DFT results

transition state in the aqueous cleavage of the Ti-O bond of Ti(OSiH3)2(OH)-OSiH3 (a cluster model of a silicate of Ti) by water, 3 further explicit waters, in pure water, hydrolysis; at this point: Ti-O breaks
functional: ωB97M-V/SMD//B3LYP-D4
WBI(Ti–O_leaving): 0.07
q_IAO(central Ti): 1.49 e
intrinsic atomic orbital (IAO) charge of the departing oxygen: -0.88 e